At the BLYP+D4 level, cubic LaAlO3 in Pm-3m (+2.25% biaxial strain in the (001) plane, other dimensions held) shows an energy relative to the unstrained cell of 14.93 meV/atom and a mean in-plane stress, positive in tension of 9.157 GPa.

At the PET-OMat-S (machine-learned potential) level, orthorhombic Al2AsGaLa2 in #44 ((001) biaxial strain, ε = +1.6%) shows an energy relative to the unstrained cell of 4.018 meV/atom and a mean in-plane stress, positive in tension of 1.597 GPa.